{"compound": "LaGe2", "space_group": "R-3m", "method": "rev-vdW-DF2", "remark": "doubtful: it includes the strain energy of another functional's geometry", "formation energy [eV per atom]": -0.60}
{"compound": "RbK2Cu3As2", "space_group": "R-3m", "method": "r²SCAN", "formation energy [eV per atom]": -0.40}
{"compound": "Hg7ZnSSe7", "space_group": "#156", "method": "PBEsol", "formation energy [eV per atom]": -0.25}
{"compound": "ordered In0.5Ga0.5Sb", "space_group": "#8", "method": "PBEsol", "formation energy [eV per atom]": -0.08}
{"compound": "Hf2TaV3C4", "space_group": "C2", "method": "MS-B86bl", "formation energy [eV per atom]": -0.67}
{"compound": "Cd2MgSe3", "space_group": "#9", "method": "HSE06", "formation energy [eV per atom]": -0.98}
{"compound": "InGd2CaS", "space_group": "#123", "method": "MS0", "remark": "not the ground state", "formation energy [eV per atom]": -0.91}
{"compound": "AlAgSiS4", "space_group": "#82", "method": "SCAN", "formation energy [eV per atom]": -0.86}
{"compound": "GaPtTiLi", "space_group": "#216", "method": "RPA@r2SCAN", "formation energy [eV per atom]": -0.82}
{"compound": "Cd2SnSiBi4", "space_group": "#82", "method": "LDA", "remark": "doubtful: it includes the strain energy of another functional's geometry", "formation energy [eV per atom]": 0.19}
{"compound": "RbCs3H4Se4", "space_group": "#1", "method": "AM05", "formation energy [eV per atom]": -0.86}
{"compound": "Mo2Hf3TiC3", "space_group": "#156", "method": "r²SCAN", "formation energy [eV per atom]": -0.56}
{"compound": "Ga2S2Se", "space_group": "#44", "method": "r²SCAN", "formation energy [eV per atom]": -0.78}
{"compound": "BiNbO4 (bismuth niobate)", "space_group": "#36", "method": "WC", "remark": "doubtful: it includes the strain energy of another functional's geometry", "formation energy [eV per atom]": -2.16}
{"compound": "MoRb3O3F3", "space_group": "#146", "method": "HSE06", "formation energy [eV per atom]": -2.49}
{"compound": "PbCdAg2Te4", "space_group": "#121", "method": "PBEsol", "formation energy [eV per atom]": -0.10}
{"compound": "Zr4RhCu", "space_group": "Cmmm", "method": "rMS-RPBEl", "formation energy [eV per atom]": -0.37}
{"compound": "ordered Si0.5Ge0.25Sn0.25", "space_group": "#8", "method": "PET-OMat-S (machine-learned potential)", "formation energy [eV per atom]": 0.19}
{"compound": "RhPt2Zr2Y", "space_group": "#107", "method": "PET-MAD-S 1.6 (machine-learned potential)", "formation energy [eV per atom]": -1.05}
{"compound": "AuCsTe", "space_group": "#63", "method": "PBEsol", "formation energy [eV per atom]": -0.62}
{"compound": "BaZnIn2Ge", "space_group": "Imm2", "method": "PBEsol", "formation energy [eV per atom]": -0.34}
{"compound": "Sc4AsSe3", "space_group": "#65", "method": "PBEsol", "formation energy [eV per atom]": -1.65}
{"compound": "InCu4Sc", "space_group": "#216", "method": "HSE06", "remark": "doubtful: it includes the strain energy of another functional's geometry", "formation energy [eV per atom]": -0.31}
{"compound": "LuSbCl6", "space_group": "C2", "method": "MACE-MPA-0+D3(BJ) (machine-learned potential)", "formation energy [eV per atom]": -1.79}
{"compound": "Tl2Al3P3S3", "space_group": "#6", "method": "PET-OMAD-S+D3(BJ) (machine-learned potential)", "formation energy [eV per atom]": -0.41}
{"compound": "KIF2", "space_group": "P63/mmc", "method": "PBEsol", "formation energy [eV per atom]": -1.94}
{"compound": "Ag2Sc2Sr3O5Se2", "space_group": "#139", "method": "PBEsol", "formation energy [eV per atom]": -2.45}
{"compound": "Rb2SiP2", "space_group": "#72", "method": "LDA", "remark": "doubtful: it includes the strain energy of another functional's geometry", "formation energy [eV per atom]": -0.51}
{"compound": "B4As3P", "space_group": "P-43m", "method": "r²SCAN", "formation energy [eV per atom]": -0.19}
{"compound": "TiSnPt2Se8", "space_group": "P2/m", "method": "optB88-vdW", "formation energy [eV per atom]": -0.52}
{"compound": "InZnTiHf", "space_group": "#99", "method": "RPA@r2SCAN", "formation energy [eV per atom]": -0.16}
{"compound": "Ba4SbBiO", "space_group": "#107", "method": "PBEsol", "formation energy [eV per atom]": -1.54}